Computed values

- bare W(110), tetrakis(dimethylamido)molybdenum adsorbed on a full inhibitor layer of (dimethylamino)trimethylsilane (bound by SiMe3(NMe2) → SiC5H14N* + ½ H2; 2.0 per nm²), less one molecule per cell,, 1.48 nm² cell: rev-vdW-DF2//r2SCAN+rVV10 (remark: not checked against measurements) adsorption energy for molecular (undissociated) adsorption, negative if favorable -2.59 eV
- bare Ru(0001), TaCl5 adsorbed on a full inhibitor layer of aniline (bound by aniline → C6H6N* + ½ H2; 1.9 per nm²), 1.57 nm² cell: optB88-vdW//r2SCAN+rVV10 (remark: not checked against measurements; the inhibitors move aside, over an unknown barrier) adsorption energy for molecular (undissociated) adsorption, negative if favorable -2.36 eV